| Compound | Symmetry | Theory | Shear modulus [GPa] | Young's modulus [GPa] |
|---|---|---|---|---|
| Ge2 O1 S7 Si2 | I4_1/a | DFT-r2SCAN | 11 | 25 |
| delafossite platinum cobaltate | - | DFT-r2SCAN | 118 | 308 |